Calculated properties

We ran ωB97X-D3(BJ) on gaseous Ta(NEt2)⁺ (quartet, rearranged, cation of: (diethylamido)tantalum) (remark: a ground state's spin is unsure) and found that its ZPE correction is 3.792 eV.
When gaseous Pt(C2H4)(CO)3 (name: tricarbonyl(ethylene)platinum) is calculated with ωB97X-D3(BJ), the ZPE correction is 2.102 eV.